First-principles data

crystal  symmetry  system  method  substitution energy [eV]
CaTiGe2O7  C2  F substituting for O (site 2 of 4), 1 in 21  PBEsol  0.64